Calculated properties

Zn$_{9}$Ge$_{8}$Ta$_{2}$O$_{30}$ (space group R3)
functional: DFT (r2SCAN)
modulus of rigidity: 66 GPa
Young's modulus (Y): 179 GPa

cubic BAs
functional: r2SCAN+rVV10
modulus of rigidity: 138 GPa
Young's modulus (Y): 313 GPa
measured: shear modulus 128 GPa (zincblende, single crystal, averaged), Young's modulus 388 GPa (cubic, single crystal)